Task: estimate the optB88-vdW//r²SCAN+rVV10 result for an inhibitor layer of C6H6 (bound by C6H6 → C6H5* + ½ H2) on bare Mo(110) (1.54 nm² cell) (remark: r2SCAN+rVV10 missed its lab check on layers' densities and losses).
Answer: saturation density of molecules, until sites are exhausted or further molecules bind over 2.0 eV more weakly than the first 2.6 molecules per nm²

Task: estimate the LDA result for wurtzite Al0.67Sc0.33N with Ga on 16.7% of the cation sites ((0001) film at -2% biaxial strain, one quasi-random Al24Sc16Ga8N48 cell) (remark: not checked against measurements).
Answer: open-circuit longitudinal sound velocity along the c axis 8.48 km/s

Q: What does HSE06 ΔSCF on r²SCAN geometries give for interstitial O in monoclinic HfO2 [P21/c] (charge +2, atom: Hf with 8 O at 2.04 to 2.27 Å, 2.3 Å from the defect) (remark: such values missed their lab check, which had only other elements; the frozen core may make Hf's shifts 10 to 20% too large)?
A: The Hf 4f core-level shift relative to the perfect crystal is 0.82 eV.

Q: What does transition-state theory on HSE06-D3(BJ)//r²SCAN+rVV10 give for the reaction O-H* + MoO2Cl2 → O-MoO2Cl* + HCl at a full inhibitor layer of dichlorodimethylsilane (bound by SiMe2Cl2 + H* → SiC2H6Cl* + HCl; 3.6 per nm²), less one molecule per cell, on amorphous Al2O3 with 7.2 OH/nm² (in-plane cell area 1.11 nm², pressure of the gas 10 Pa) (remark: not checked against measurements; one patch of a glass that a learned potential made; the slab has a lower form; with estimated vibrations)?
A: The Arrhenius E_a of the reaction from the adsorbed state at 400 °C is 1.30 eV, the log10 of the surface reaction rate constant relative to the adsorbed state, k in s⁻¹, T = 400 °C is 1.7, the log10 of the reverse rate constant in s⁻¹ at 400 °C is 10.6 and the log10 of the reaction probability at 400 °C is -9.6.

Task: estimate the detailed balance with unit sticking on optB88-vdW//rev-vdW-DF2 result for SiBr3N(CH3)2 adsorbed on Si-terminated tetragonal MoSi2(112) (remark: the same calculation in rev-vdW-DF2 missed its lab check on binding energies).
Answer: lg(k_des/s⁻¹) at T = 200 °C 7.9, lg(k_des/s⁻¹) at T = 300 °C 9.7 and lg(k_des/s⁻¹) at T = 400 °C 11.0

Q: What does ωB97M-V//ωB97X-D3(BJ) give for the gas-phase dissociation SnHEt⁻ → SnH⁻ + C2H5 (remark: not checked against measurements)?
A: The ΔE of dissociation at 0 K is 1.97 eV.

Task: estimate the optB88-vdW//r²SCAN+rVV10 result for the reaction O-[C3H9Si]* + MoO2Cl2 → O-MoOCl2(O[C3H9Si])* at a full inhibitor layer of (dimethylamino)trimethylsilane (bound by SiMe3(NMe2) + H* → SiC3H9* + C2H7N; 3.9 per nm²), less one molecule per cell, on amorphous Ta2O5 with 4.7 OH/nm² (lateral cell area: 1.27 nm²) (remark: not checked against measurements; one patch of a glass that a learned potential made; the slab has a lower form).
Answer: saddle-point energy relative to the isolated reactants 1.07 eV, ΔE‡ (from the adsorbed state) 1.89 eV and reaction energy to the adsorbed products, relative to the separated reactants -0.46 eV

Q: What does PBEsol + Boltzmann transport give for Si-terminated fluorite NiSi2(111) under a graphene monolayer (cut with its top layer 0.78 Å above the next (Ni) layer, 151 Å² surface cell) (remark: the same calculation in r2SCAN missed its lab check on pure metals)?
A: The diffuse scattering fraction 1 - p (0 for specular scattering) is 0.498 and the thickness-normalized surface resistivity contribution, Δρ·t per surface, thick film is 14.10 μΩ cm nm.

Task: estimate the r2SCAN result for an O atom (bonded to 2 Ga and 1 Zn; 2.92 Å from the defect) at interstitial H (charge -1; as H on metal; nearest metals Zn at 1.7 Å, Zn at 1.8 Å, Zn at 1.9 Å, Ga at 3.1 Å and Ga at 3.5 Å) in amorphous gallium zinc oxide with an atomic Ga:Zn ratio of 2:1 (remark: such values missed their lab check; a learned potential made the glass; usually not the lowest form at this charge; includes a lasting rearrangement of the glass).
Answer: C_Q(¹⁷O) 4.71 MHz and EFG asymmetry parameter η 0.82

Task: estimate the ωB97M-V/SMD//B3LYP-D4 with no outer waters result for the aqueous equilibrium [Al(H2O)6]³⁺ + F⁻ ⇌ [AlF(H2O)5]²⁺ + H2O (remark: this method missed its lab check; the method's mean absolute error on like measurements is 8.1 log units).
Answer: common logarithm of the equilibrium binding constant at 25 °C 25.7 and standard molar Gibbs energy of reaction at 25 °C -146.8 kJ mol⁻¹

Task: estimate the LAK on r²SCAN geometries result for an O atom (neighbours Zn at 1.97 Å (which has 4 O), In at 2.13 Å (5 O), In at 2.20 Å (4 O), In at 2.25 Å (6 O); 3.09 Å from the defect) at an O vacancy holding one H (charge 0; as H on metal; the missing O was bonded to 2 In and 1 Zn; nearest metals Zn at 1.8 Å, In at 2.1 Å, In at 2.4 Å, Zn at 2.9 Å and Ga at 3.6 Å) in a-InGaZnO (In:Ga:Zn = 2:1:2) (remark: not checked against measurements; a learned potential made the glass; this form is never the stable one in HSE06).
Answer: oxygen-17 isotropic hyperfine coupling (HFC) -82.0 MHz, ¹⁷O hyperfine principal value (smallest in magnitude) -62.0 MHz, intermediate-magnitude ¹⁷O A-tensor principal component -63.0 MHz and ¹⁷O hyperfine principal value (largest in magnitude) -120 MHz

Task: estimate the r2SCAN result for Bi-doped 3C-SiC (F-43m) with 3.7% of the C sites substituted (1.8×10²¹ cm⁻³) (regularly spaced neutral dopants, constrained to the pristine r2SCAN cell, no SO coupling) (remark: not checked against measurements; the valence band edge is ill-defined).
Answer: doping-induced shift of the lowest sublevel of the split valence band edge -0.317 eV, Bloch spectral weight of the lowest level of the split VBM 66 %, doping shift ΔE_v of the second-lowest-energy component of the split VB edge 1.000 eV and spectral weight in the next-to-lowest level arising from valence band edge splitting 27 %